Computed values

According to PBEsol molecular dynamics, one impact of a neutral 25 eV He atom on (100) surface of silicon, initially bare with p(2×2) buckled dimers, after addition of 13.5 fluorine atoms per square nanometer (0° incidence (along the normal), aimed 0.1 Å from the top Si atom, passing an F 0.8 Å above the top at 1.30 Å and another F 0.6 Å above the top at 1.50 Å, slab temperature 0 K) (remark: not checked against measurements; the pseudopotentials make the closest collision's repulsion too low; one trajectory, not a mean) has a maximum depth d_max of He below the topmost host atom (negative above it) of -0.77 Å and a maximum kinetic energy of any recoiling slab atom of 7.00 eV.